Relaxed structures from a DFT study of a Ge vacancy near the interface of HfO2 on Ge(001)

They can include metastable forms and reference structures, such as a clean host or a free molecule. Learned potentials proposed many of the starting structures, and made any amorphous part.

A periodic cell (Ge87H4Hf37O86, charge +3, net moment 1 μB), relaxed in r2SCAN:
214
Lattice="11.3521 0 0 0 11.3521 0 -0.0988 -0.4446 27.7928" pbc="T T T"
Ge 11.036 8.817 0.401
Ge 0.404 2.435 0.488
Ge 5.819 7.919 0.549
Ge 2.675 0.01 0.642
Ge 3.304 4.971 0.625
Ge 8.13 5.504 0.567
Ge 8.708 0.012 0.692
Ge 5.122 3.204 0.663
Ge 9.814 7.028 1.647
Ge 7.049 9.795 1.718
Ge 4.202 1.361 1.954
Ge 1.487 4.075 1.968
Ge 4.177 6.829 2.005
Ge 1.285 9.867 1.957
Ge 10.08 1.414 2.084
Ge 6.917 4.065 2.073
Ge 11.282 5.598 3.123
Ge 8.469 8.409 3.215
Ge 5.651 11.211 3.22
Ge 2.742 8.384 3.263
Ge 8.474 2.741 3.394
Ge 2.794 2.661 3.471
Ge 5.632 5.528 3.526
Ge 0.02 11.245 3.503
Ge 1.335 6.955 4.648
Ge 7.029 1.24 4.742
Ge 9.906 4.233 4.696
Ge 7.079 7.043 4.747
Ge 4.211 9.835 4.677
Ge 9.863 9.791 4.722
Ge 1.437 1.312 4.93
Ge 4.196 4.049 4.902
Ge 2.76 5.59 6.125
Ge 8.498 5.629 6.148
Ge 11.294 8.363 6.093
Ge 5.638 8.451 6.13
Ge 8.478 11.222 6.133
Ge 11.296 2.796 6.172
Ge 5.612 2.571 6.33
Ge 2.909 11.229 6.272
Ge 9.861 1.345 7.537
Ge 7.069 4.157 7.515
Ge 4.19 7.019 7.511
Ge 1.371 9.786 7.502
Ge 7.017 9.903 7.549
Ge 1.382 4.207 7.569
Ge 9.897 7.031 7.578
Ge 5.553 0.128 8.783
Ge 11.308 -0.12 8.916
Ge 5.641 5.608 8.93
Ge 2.827 2.813 8.99
Ge 8.504 2.811 8.994
Ge 11.319 5.636 9.039
Ge 2.772 8.408 8.976
Ge 8.489 8.506 9.001
Ge 4.226 9.915 10.209
Ge 1.395 1.296 10.265
Ge 7.065 1.381 10.325
Ge 7.066 7.03 10.307
Ge 4.263 4.224 10.406
Ge 9.942 4.186 10.418
Ge 9.937 9.888 10.449
Ge 1.363 7.055 10.456
Ge 2.81 -0.086 11.693
Ge 5.647 8.5 11.686
Ge 8.564 0.043 11.835
Ge 0.064 2.725 11.794
Ge 5.671 2.759 11.8
Ge 8.502 5.687 11.781
Ge 2.732 5.589 11.867
Ge -0.016 8.475 11.978
Ge 4.147 1.354 13.088
Ge 7.228 4.098 13.113
Ge 4.21 7.063 13.124
Ge 7.049 9.968 13.058
Ge 1.337 4.164 13.298
Ge 1.472 9.978 13.269
Ge 10.05 1.381 13.356
Ge 9.892 7.015 13.36
Ge 5.85 5.688 14.344
Ge 5.531 -0.089 14.433
Ge 8.179 8.394 14.521
Ge 2.707 2.592 14.623
Ge 9.102 3.346 14.608
Ge 10.835 5.125 14.565
Ge 3.234 8.815 14.617
O 6.787 7.223 14.691
Ge 0.381 0.184 14.982
O 4.44 10.051 15.218
H 6.319 0.636 15.525
O 1.602 1.422 15.543
O 3.943 3.114 15.674
H -0.051 5.325 16.002
O 5.862 5.273 16.044
O 3.093 5.62 16.177
O 2.682 8.423 16.175
O 8.015 8.831 16.215
O 8.684 3.039 16.267
O 11.028 10.786 16.357
O 8.52 5.942 16.68
Hf 6.683 7.148 16.898
O 0.213 7.795 16.916
Hf 4.14 4.37 17.343
O 4.998 8.01 17.257
O 4.37 0.694 17.448
Hf 1.996 6.794 17.365
O 2.233 10.623 17.385
O 8.251 0.545 17.549
O 5.89 3.045 17.454
Hf 7.592 4.214 17.556
Hf 4.203 9.816 17.564
O 2.38 3.22 17.836
O 6.196 10.379 17.763
O 0.38 5.582 17.905
Hf 0.532 9.567 17.943
Hf 6.297 1.147 18.042
Hf 2.47 1.187 17.964
Hf 9.973 6.798 18.112
Hf 8.247 9.905 18.13
O 6.034 5.606 18.394
O 9.958 8.84 18.367
O 7.709 7.755 18.553
O 0.475 1.223 18.653
Hf 9.749 1.542 18.68
O 3.013 5.565 18.731
O 2.046 8.264 18.814
O 10.487 3.514 18.922
O 8.008 2.712 19.01
O 8.526 5.274 19.037
Hf 1.037 4.088 19.123
O 9.742 11.028 19.413
O 4.08 9.864 19.594
O 5.776 0.859 19.93
O 2.862 1.03 19.917
O 4.298 3.62 19.869
O 0.909 10.231 19.868
Hf 6.927 6.48 19.978
O 10.389 6.718 20.043
O 7.545 10.062 20.039
Hf 9.14 3.96 20.517
O 5.967 8.117 20.611
Hf 3.487 5.355 20.73
Hf 2.436 9.064 20.735
Hf 0.842 0.785 20.764
O 10.01 1.84 20.788
O 1.21 2.806 20.778
O 1.4 5.312 20.765
Hf 5.686 10.208 20.815
Hf 4.455 2.018 20.976
Hf 9.162 10.282 21.217
O 3.354 7.281 21.287
O 7.949 5.45 21.384
O 5.433 5.725 21.46
O 10.54 4.536 21.819
Hf 10.859 6.729 21.947
O 9.34 8.448 21.997
O 8.112 3.07 22.149
O 0.829 8.35 22.078
O 4.073 9.49 22.122
O 1.917 10.846 22.087
O 10.77 -0.195 22.216
O 8.144 0.176 22.382
O 5.344 0.291 22.366
Hf 5.085 7.668 22.423
O 3.192 1.739 22.535
Hf 1.058 3.976 22.481
O 3.098 4.373 22.477
O 5.372 3.115 22.556
Hf 9.538 1.782 22.829
Hf 6.767 4.522 22.762
O 6.682 9.234 22.787
O 0.232 2.125 23.244
Hf 3.536 -0.128 23.394
O 0.818 5.84 23.426
O 6.706 6.654 23.449
Hf 0.543 9.848 23.423
O 9.526 6.424 23.519
Hf 8.283 8.116 23.795
Hf 6.683 -0.222 23.949
Hf 3.828 3.188 23.983
O 4.543 7.466 24.377
O 10.249 9.073 24.443
O 2.319 9.837 24.389
O 9.483 3.293 24.489
O 8.962 0.869 24.621
O 1.811 3.695 24.56
O 4.906 10.405 24.72
O 7.302 4.455 24.76
O 6.472 1.618 24.881
O 4.778 4.712 24.877
O 0.126 -0.043 25.011
O 2.977 1.377 24.95
O 7.871 9.799 25.023
Hf 1.017 1.8 25.128
Hf 9.299 5.307 25.149
Hf 1.436 5.717 25.378
Hf 5.976 6.247 25.363
O 8.045 6.913 25.576
Hf 3.599 8.829 25.618
Hf 9.643 10.612 25.619
Hf 8.067 2.437 25.669
O 2.123 7.5 25.797
O 10.993 5.661 26.11
O 11.21 2.474 26.667
O 5.143 7.741 26.715
O 2.563 4.855 26.868
H 0.251 8.022 26.87
O 8.448 0.597 27.045
O 8.556 4.069 27
H 5.522 2.357 27.055
O 3.388 9.897 27.313
O 1.47 0.754 27.638
O 9.822 9.77 27.608
O 6.622 6 27.677

A periodic cell (Ge87H4Hf37O86, charge +2), relaxed in r2SCAN:
214
Lattice="11.3521 0 0 0 11.3521 0 -0.0988 -0.4446 27.7928" pbc="T T T"
Ge 11.079 8.82 0.386
Ge 0.421 2.467 0.489
Ge 8.202 5.518 0.528
Ge 5.882 7.934 0.509
Ge 2.721 0.04 0.601
Ge 8.758 0.002 0.657
Ge 5.161 3.227 0.655
Ge 3.342 5.001 0.656
Ge 9.856 7.04 1.647
Ge 7.093 9.803 1.709
Ge 4.241 1.376 1.937
Ge 1.33 9.892 1.929
Ge 1.506 4.104 1.968
Ge 6.971 4.089 2.045
Ge 4.249 6.85 1.996
Ge 10.105 1.413 2.077
Ge 11.302 5.615 3.143
Ge 2.769 8.384 3.233
Ge 8.501 8.411 3.22
Ge 5.697 11.234 3.204
Ge 2.833 2.688 3.449
Ge 8.5 2.745 3.389
Ge 5.684 5.534 3.525
Ge 0.048 11.232 3.495
Ge 4.272 9.818 4.641
Ge 9.915 4.244 4.71
Ge 1.364 6.972 4.656
Ge 9.884 9.799 4.74
Ge 7.049 1.252 4.757
Ge 7.104 7.054 4.768
Ge 1.418 1.395 4.897
Ge 4.216 4.075 4.9
Ge 2.775 5.599 6.138
Ge 11.307 8.361 6.109
Ge 2.738 11.099 6.07
Ge 8.497 11.234 6.149
Ge 11.295 2.824 6.207
Ge 8.493 5.615 6.168
Ge 5.655 8.453 6.16
Ge 5.603 2.577 6.33
Ge 4.199 7.022 7.542
Ge 9.871 1.349 7.57
Ge 7.056 4.149 7.567
Ge 1.424 4.201 7.599
Ge 9.912 7.009 7.6
Ge 1.354 9.779 7.585
Ge 7.053 9.897 7.574
Ge 5.617 0.08 8.864
Ge 2.925 2.759 8.923
Ge -0.029 -0.076 8.957
Ge 8.505 2.804 9.01
Ge 5.63 5.602 8.95
Ge 2.801 8.415 9.006
Ge 8.514 8.491 9.032
Ge -0.007 5.62 9.053
Ge 1.446 1.35 10.28
Ge 7.067 7.028 10.326
Ge 4.232 9.922 10.292
Ge 7.072 1.37 10.372
Ge 4.236 4.213 10.425
Ge 9.964 4.18 10.43
Ge 1.365 7.049 10.475
Ge 9.953 9.891 10.474
Ge 2.799 -0.057 11.736
Ge 5.635 8.448 11.721
Ge 0.053 2.721 11.814
Ge 5.679 2.776 11.817
Ge 8.527 5.685 11.761
Ge 8.557 0.028 11.859
Ge 2.726 5.587 11.877
Ge 0 8.479 11.986
Ge 7.274 4.102 13.119
Ge 7.043 9.935 13.068
Ge 4.156 1.382 13.153
Ge 4.193 7.012 13.191
Ge 1.334 4.162 13.317
Ge 1.482 9.95 13.318
Ge 10.045 1.355 13.379
Ge 9.896 7.012 13.355
Ge 5.886 5.659 14.284
Ge 5.498 -0.152 14.443
Ge 8.181 8.374 14.543
Ge 9.111 3.308 14.592
Ge 10.812 5.112 14.563
Ge 3.18 8.756 14.628
Ge 2.622 2.55 14.688
O 6.765 7.228 14.678
Ge 0.262 0.097 14.911
O 4.375 10.019 15.218
O 1.467 1.357 15.512
H 6.321 0.496 15.566
O 5.824 5.201 15.986
H 11.274 5.342 15.994
O 3.553 2.856 16.102
O 2.567 8.456 16.208
O 7.985 8.815 16.241
O 8.684 2.997 16.275
O 2.984 5.633 16.345
O 10.876 10.787 16.32
O 8.452 5.921 16.649
Hf 6.559 7.105 16.849
O -0.005 7.91 17.015
O 4.944 8.075 17.154
O 4.314 0.542 17.342
Hf 1.813 6.9 17.424
O 8.07 0.488 17.49
O 5.764 3.024 17.493
Hf 7.476 4.165 17.462
Hf 3.964 4.401 17.54
O 2.066 10.642 17.523
Hf 4.011 9.812 17.576
Hf 2.408 1.299 17.752
O 0.239 5.633 17.896
Hf 6.2 1.105 17.976
Hf 0.236 9.705 18.049
O 2.18 3.327 18.09
Hf 9.809 6.71 18.184
Hf 8.151 9.813 18.16
O 6.089 10.276 18.196
O 5.817 5.617 18.338
Hf 9.72 1.535 18.52
O 7.578 7.7 18.511
O 0.48 1.191 18.581
O 9.839 8.605 18.841
O 9.846 10.881 18.847
O 2.784 5.672 18.886
O 1.855 8.329 18.888
O 8.011 2.7 18.957
O 10.438 3.466 18.957
O 8.298 5.246 18.956
Hf 0.883 4.267 19.283
O 3.939 9.881 19.583
O 2.866 1.113 19.764
O 5.741 0.965 19.872
O 4.231 3.75 19.859
Hf 6.756 6.428 19.925
O 0.579 10.212 20.065
O 7.734 10.174 20.133
O 10.223 6.118 20.16
Hf 9.052 4.023 20.459
O 5.95 8.153 20.513
O 10.06 1.369 20.61
Hf 5.732 10.234 20.588
Hf 0.976 0.852 20.687
O 1.242 2.876 20.814
Hf 3.388 5.425 20.845
Hf 2.405 9.092 20.758
Hf 4.419 2.085 20.902
O 1.235 5.444 21.006
Hf 9.568 10.376 20.962
O 7.835 5.433 21.326
O 3.336 7.35 21.331
O 5.355 5.771 21.466
O 10.443 3.939 21.907
Hf 10.964 6.74 21.925
O 9.528 8.561 21.902
O 8.055 3.009 22.047
O 4.167 9.54 22.047
O 2.01 10.834 22
O 0.887 8.313 22.131
O 5.426 0.315 22.231
O 10.896 -0.148 22.364
O 8.362 0.13 22.362
Hf 5.154 7.75 22.402
O 3.208 1.745 22.482
O 5.335 3.143 22.502
O 3.035 4.395 22.539
Hf 1.005 3.897 22.614
Hf 9.655 1.829 22.732
O 6.743 9.207 22.728
Hf 6.772 4.489 22.76
Hf 3.644 -0.13 23.301
O 0.352 2.042 23.358
O 9.525 6.433 23.352
O 6.76 6.678 23.381
O 0.63 5.73 23.523
Hf 0.599 9.864 23.454
Hf 8.374 8.197 23.645
Hf 6.803 -0.194 23.74
Hf 3.85 3.203 23.977
O 4.602 7.484 24.34
O 2.433 9.865 24.315
O 9.567 3.4 24.424
O 10.325 9.051 24.44
O 9.275 0.977 24.618
O 4.997 10.417 24.631
O 6.705 1.618 24.748
O 1.854 3.695 24.665
O 7.391 4.516 24.731
O 4.88 4.713 24.805
O 3.089 1.396 24.926
O 7.967 9.877 24.9
O 0.286 -0.142 25.133
Hf 9.379 5.382 25.054
Hf 1.118 1.726 25.208
Hf 6.076 6.288 25.292
Hf 1.442 5.735 25.43
O 8.121 6.984 25.475
Hf 8.243 2.458 25.613
Hf 3.683 8.87 25.555
Hf 9.711 10.629 25.582
O 2.17 7.531 25.694
O 11 5.741 26.171
O 11.2 2.463 26.668
O 5.213 7.77 26.677
O 2.606 4.962 26.917
H 0.337 8.044 26.873
O 8.518 0.584 27.01
H 5.528 2.389 27.034
O 8.635 4.097 26.967
O 3.417 9.929 27.262
O 1.559 0.847 27.619
O 6.712 6.039 27.638
O 9.863 9.756 27.588

A periodic cell (Ge87H4Hf37O86, charge +1, net moment 1 μB), relaxed in r2SCAN:
214
Lattice="11.3521 0 0 0 11.3521 0 -0.0988 -0.4446 27.7928" pbc="T T T"
Ge 0.321 2.396 0.484
Ge 8.139 5.473 0.547
Ge 5.839 7.891 0.512
Ge 11.128 8.699 0.466
Ge 2.64 0.01 0.625
Ge 5.102 3.179 0.64
Ge 3.276 4.936 0.647
Ge 8.829 11.196 0.711
Ge 9.83 6.967 1.679
Ge 7.07 9.742 1.72
Ge 4.198 1.335 1.942
Ge 1.453 4.032 1.966
Ge 6.912 4.033 2.045
Ge 4.19 6.81 1.979
Ge 1.31 9.854 1.995
Ge 10.079 1.346 2.124
Ge 11.287 5.561 3.161
Ge 8.483 8.369 3.234
Ge 5.668 11.195 3.212
Ge 2.78 8.372 3.273
Ge 8.457 2.705 3.394
Ge 2.785 2.628 3.471
Ge 5.639 5.506 3.509
Ge 0.05 11.223 3.551
Ge 9.903 4.193 4.71
Ge 1.352 6.95 4.654
Ge 4.239 9.822 4.691
Ge 9.869 9.772 4.742
Ge 7.009 1.234 4.769
Ge 7.085 7.01 4.759
Ge 4.197 4.037 4.894
Ge 1.461 1.294 4.971
Ge 2.776 5.588 6.126
Ge 5.657 8.434 6.14
Ge 11.316 8.361 6.111
Ge 8.488 11.225 6.139
Ge 11.309 2.783 6.19
Ge 8.498 5.596 6.158
Ge 2.948 11.221 6.303
Ge 5.569 2.554 6.377
Ge 7.061 4.144 7.543
Ge 4.201 7.017 7.533
Ge 1.39 9.789 7.537
Ge 9.874 1.337 7.563
Ge 1.401 4.206 7.573
Ge 9.911 7.013 7.577
Ge 7.051 9.882 7.552
Ge 5.59 0.085 8.796
Ge -0.01 -0.092 8.925
Ge 2.906 2.8 8.914
Ge 5.646 5.609 8.928
Ge 8.508 2.806 8.989
Ge -0.005 5.635 9.038
Ge 2.798 8.421 8.985
Ge 8.523 8.505 9.011
Ge 1.449 1.359 10.248
Ge 7.055 1.377 10.33
Ge 7.067 7.058 10.298
Ge 4.244 9.935 10.256
Ge 4.241 4.24 10.406
Ge 9.968 4.194 10.408
Ge 1.376 7.062 10.46
Ge 9.962 9.91 10.453
Ge 2.835 -0.022 11.694
Ge 8.538 5.727 11.72
Ge 5.657 8.482 11.703
Ge 8.558 0.054 11.82
Ge 0.074 2.743 11.78
Ge 5.683 2.801 11.784
Ge 2.75 5.624 11.872
Ge 0.023 8.511 11.96
Ge 4.176 1.416 13.142
Ge 7.275 4.151 13.066
Ge 7.054 9.979 13.065
Ge 4.216 7.069 13.189
Ge 10.048 1.39 13.334
Ge 1.358 4.184 13.289
Ge 9.915 7.047 13.32
Ge 1.524 9.997 13.267
Ge 5.923 5.714 14.27
Ge 5.52 -0.099 14.452
Ge 9.099 3.342 14.521
Ge 10.817 5.127 14.504
Ge 8.221 8.427 14.526
Ge 3.218 8.84 14.607
Ge 2.647 2.586 14.685
O 6.798 7.287 14.686
Ge 0.312 0.158 14.819
O 4.385 10.1 15.254
O 1.475 1.415 15.486
H 6.319 0.568 15.581
H 11.279 5.363 15.933
O 5.889 5.248 15.977
O 3.554 2.875 16.129
O 8.619 3.07 16.193
O 2.565 8.493 16.159
O 8.054 8.878 16.238
O 10.961 10.786 16.214
O 3.07 5.685 16.328
O 8.498 6 16.636
Hf 6.598 7.161 16.842
O 0.022 7.984 17.047
O 5.008 8.182 17.159
Hf 7.49 4.222 17.427
Hf 1.906 6.954 17.387
O 4.37 0.615 17.483
O 8.092 0.556 17.527
O 5.769 3.094 17.523
Hf 3.995 4.436 17.544
O 2.131 10.734 17.477
Hf 4.049 9.873 17.677
Hf 2.446 1.383 17.811
O 0.313 5.68 17.768
Hf 0.347 9.805 17.931
Hf 6.259 1.208 18.1
O 2.2 3.402 18.116
Hf 9.882 6.746 18.127
Hf 8.15 9.884 18.137
O 5.843 5.698 18.33
O 6.171 10.358 18.288
O 7.644 7.774 18.497
O 0.503 1.222 18.608
Hf 9.746 1.557 18.588
O 9.944 10.856 18.684
O 2.092 8.45 18.783
O 8.006 2.744 18.922
O 10.453 3.51 18.872
O 8.322 5.296 18.927
O 2.84 5.73 18.872
O 9.964 8.571 19.026
Hf 0.864 4.387 19.256
O 4.053 9.993 19.677
O 2.852 1.162 19.828
O 4.257 3.742 19.918
Hf 6.803 6.505 19.916
O 5.834 1.009 20.009
O 10.369 6.031 20.011
O 0.648 10.243 19.985
O 7.942 10.21 20.187
Hf 9.117 4.101 20.412
O 6 8.22 20.531
O 10.045 1.517 20.625
Hf 0.945 0.929 20.749
Hf 2.468 9.136 20.729
Hf 9.877 9.86 20.694
Hf 5.894 10.296 20.74
O 1.177 2.943 20.759
Hf 3.415 5.427 20.841
Hf 4.426 2.086 21
O 1.318 5.467 20.985
O 7.912 5.537 21.296
O 3.351 7.378 21.288
O 5.389 5.796 21.429
O 9.397 8.268 21.828
O 10.481 4.342 21.899
Hf 10.887 6.582 21.929
O 0.754 8.3 21.941
O 8.099 3.109 21.972
O 1.922 10.845 22.026
O 4.144 9.569 22.078
O 10.698 10.959 22.233
O 5.322 0.359 22.363
Hf 5.122 7.788 22.395
O 3.124 1.773 22.496
O 8.046 0.353 22.57
O 5.32 3.168 22.629
Hf 0.985 3.913 22.566
O 3.029 4.426 22.572
Hf 9.442 1.674 22.684
Hf 6.795 4.539 22.691
O 6.692 9.283 22.732
O 0.278 1.942 23.117
O 6.711 6.736 23.348
Hf 3.544 -0.135 23.354
O 9.501 6.37 23.45
Hf 0.564 9.751 23.377
O 0.72 5.793 23.496
Hf 8.325 8.134 23.66
Hf 6.684 -0.206 23.932
Hf 3.749 3.234 24.033
O 2.411 9.664 24.203
O 4.542 7.468 24.317
O 9.472 3.348 24.433
O 10.302 8.93 24.374
O 1.678 3.627 24.611
O 7.242 4.634 24.635
O 9.567 0.885 24.678
O 4.87 10.437 24.731
O 2.881 1.347 24.904
O 7.986 9.852 24.912
O 6.916 1.512 25.039
O 4.679 4.713 24.99
O 0.363 -0.319 25.077
Hf 0.89 1.656 25.058
Hf 9.229 5.325 25.11
Hf 5.984 6.268 25.276
Hf 1.362 5.675 25.44
O 8.032 7.002 25.488
Hf 3.592 8.803 25.589
Hf 9.78 10.466 25.596
Hf 8.542 2.23 25.823
O 2.132 7.441 25.802
O 10.911 5.672 26.142
O 10.981 2.285 26.645
O 5.16 7.748 26.683
O 2.429 4.777 26.925
H 5.489 2.33 27.034
O 8.554 4.061 26.953
H 0.43 7.905 26.983
O 8.649 0.416 27.05
O 3.282 9.909 27.239
O 1.442 0.779 27.642
O 6.672 6.006 27.635
O 9.913 9.607 27.611

A periodic cell (Ge87H4Hf37O86), relaxed in r2SCAN:
214
Lattice="11.3521 0 0 0 11.3521 0 -0.0988 -0.4446 27.7928" pbc="T T T"
Ge 0.345 2.403 0.505
Ge 8.107 5.492 0.544
Ge 5.817 7.924 0.51
Ge 11.1 8.731 0.491
Ge 2.634 0.026 0.628
Ge 5.08 3.174 0.686
Ge 3.24 4.918 0.698
Ge 8.815 11.245 0.747
Ge 9.81 6.97 1.679
Ge 7.051 9.756 1.72
Ge 4.15 6.857 1.942
Ge 4.179 1.326 1.985
Ge 1.286 9.88 2.014
Ge 1.461 3.954 2.079
Ge 6.91 4.05 2.053
Ge 10.15 1.336 2.159
Ge 11.279 5.554 3.178
Ge 8.461 8.385 3.229
Ge 5.636 11.175 3.236
Ge 2.771 8.407 3.296
Ge 8.493 2.706 3.363
Ge 5.596 5.567 3.451
Ge 2.767 2.493 3.626
Ge 0.097 11.23 3.657
Ge 7.038 1.255 4.696
Ge 9.92 4.172 4.721
Ge 1.318 6.969 4.658
Ge 7.055 7.031 4.734
Ge 9.833 9.767 4.742
Ge 4.193 4.104 4.807
Ge 4.147 9.894 4.76
Ge 1.629 0.984 5.339
Ge 2.742 5.574 6.109
Ge 11.289 8.39 6.128
Ge 8.441 11.232 6.135
Ge -0.013 2.726 6.224
Ge 5.641 2.691 6.16
Ge 8.492 5.612 6.178
Ge 5.615 8.463 6.157
Ge 1.416 10.054 7.187
Ge 4.032 1.224 7.28
Ge 7.04 4.171 7.518
Ge 4.158 7.024 7.498
Ge 9.828 1.343 7.556
Ge 1.365 4.211 7.599
Ge 9.893 7.025 7.594
Ge 7.032 9.868 7.581
Ge 2.73 8.552 8.808
Ge 11.312 -0.111 8.869
Ge 5.555 -0.02 8.888
Ge 2.849 2.754 8.905
Ge 5.588 5.6 8.92
Ge 8.455 2.813 8.98
Ge 11.305 5.633 9.027
Ge 8.493 8.492 9.006
Ge 1.367 1.335 10.241
Ge 7.045 1.372 10.339
Ge 7.034 7.022 10.289
Ge 4.19 9.847 10.267
Ge 4.197 4.209 10.385
Ge 9.922 4.171 10.408
Ge 1.348 7.13 10.376
Ge 9.948 9.901 10.439
Ge 2.762 -0.081 11.665
Ge 8.481 5.685 11.733
Ge 5.595 8.418 11.701
Ge 8.563 0.064 11.826
Ge 0.017 2.692 11.777
Ge 5.643 2.779 11.781
Ge 2.717 5.635 11.8
Ge -0.009 8.509 11.954
Ge 7.029 9.949 13.003
Ge 4.116 1.353 13.065
Ge 7.223 4.111 13.105
Ge 1.313 4.172 13.227
Ge 4.173 7.019 13.185
Ge 9.879 7.024 13.302
Ge 1.471 9.998 13.317
Ge 10.046 1.372 13.402
Ge 5.859 5.68 14.302
Ge 5.51 -0.11 14.382
Ge 10.804 5.115 14.488
Ge 8.171 8.407 14.489
Ge 2.674 2.601 14.593
Ge 9.083 3.331 14.552
Ge 3.194 8.796 14.587
O 6.776 7.238 14.687
Ge 0.347 0.191 14.951
O 4.434 10.034 15.209
H 6.296 0.613 15.486
O 1.58 1.441 15.558
O 3.886 3.124 15.689
H 11.266 5.346 15.915
O 5.873 5.273 16.028
O 8.672 3.068 16.244
O 3.087 5.652 16.177
O 2.676 8.448 16.195
O 8.013 8.846 16.203
O 11.022 10.812 16.381
O 8.513 5.97 16.672
Hf 6.673 7.159 16.858
O 0.182 7.801 16.895
Hf 4.127 4.397 17.311
O 5 8.016 17.269
O 4.366 0.697 17.419
Hf 1.973 6.814 17.352
O 2.223 10.636 17.398
O 8.242 0.546 17.537
O 5.866 3.049 17.454
Hf 7.57 4.222 17.503
Hf 4.185 9.823 17.493
O 6.188 10.379 17.793
Hf 2.465 1.21 17.911
O 2.375 3.248 17.861
O 0.365 5.601 17.918
Hf 0.504 9.581 17.903
Hf 6.288 1.152 18.018
Hf 9.951 6.793 18.093
Hf 8.242 9.904 18.122
O 5.999 5.616 18.375
O 9.952 8.829 18.401
O 7.696 7.769 18.537
O 0.477 1.257 18.649
Hf 9.743 1.552 18.657
O 2.981 5.571 18.744
O 2.009 8.257 18.811
O 10.485 3.525 18.921
O 8.011 2.716 18.99
O 8.489 5.27 18.996
Hf 1.03 4.114 19.13
O 9.741 -0.311 19.396
O 4.054 9.876 19.544
O 0.905 10.252 19.835
O 5.756 0.891 19.911
O 2.866 1.064 19.888
O 4.297 3.652 19.929
Hf 6.903 6.492 19.937
O 10.332 6.641 20.047
O 7.548 10.112 20.049
Hf 9.129 3.987 20.484
O 5.966 8.147 20.575
Hf 0.85 0.799 20.732
Hf 3.453 5.375 20.743
Hf 2.435 9.084 20.683
Hf 5.659 10.235 20.747
O 10.014 1.834 20.787
O 1.211 2.829 20.79
O 1.357 5.345 20.801
Hf 4.436 2.031 20.99
Hf 9.165 10.337 21.224
O 7.943 5.481 21.342
O 3.356 7.307 21.259
O 5.413 5.743 21.444
O 10.516 4.486 21.849
Hf 10.879 6.697 21.925
O 0.842 8.319 22.018
O 9.365 8.5 21.968
O 1.937 10.845 22.044
O 8.082 3.091 22.091
O 4.099 9.524 22.072
O 10.809 -0.203 22.195
O 5.342 0.32 22.352
Hf 5.087 7.702 22.387
O 8.191 0.229 22.468
O 3.164 1.752 22.533
Hf 1.035 3.957 22.513
O 3.068 4.406 22.512
O 5.348 3.128 22.63
Hf 6.767 4.545 22.721
Hf 9.533 1.835 22.829
O 6.703 9.271 22.767
O 0.236 2.102 23.282
Hf 3.533 -0.124 23.372
O 6.699 6.728 23.385
Hf 0.572 9.812 23.363
O 0.793 5.817 23.456
O 9.509 6.435 23.471
Hf 8.291 8.138 23.751
Hf 6.661 -0.251 23.939
Hf 3.785 3.229 24.011
O 4.521 7.468 24.326
O 2.377 9.731 24.276
O 10.316 9.011 24.415
O 9.427 3.343 24.456
O 1.767 3.668 24.599
O 9.401 0.88 24.684
O 7.23 4.629 24.675
O 4.904 10.432 24.717
O 2.968 1.365 24.941
O 0.316 -0.192 25.049
O 6.828 1.522 24.968
O 4.67 4.732 24.993
O 7.967 9.866 24.97
Hf 9.223 5.339 25.117
Hf 0.994 1.727 25.166
Hf 5.962 6.267 25.312
Hf 1.387 5.662 25.428
O 8.035 6.994 25.536
Hf 3.575 8.791 25.612
Hf 9.783 10.516 25.635
Hf 8.412 2.25 25.834
O 2.162 7.417 25.838
O 10.922 5.665 26.093
O 11.02 2.34 26.666
O 5.18 7.796 26.665
O 8.538 4.077 26.95
O 2.327 4.727 26.995
H 0.353 7.928 26.983
O 8.613 0.496 27.093
H 5.449 2.301 27.078
O 3.286 9.92 27.244
O 1.485 0.822 27.589
O 6.62 6.008 27.626
O 9.892 9.658 27.621
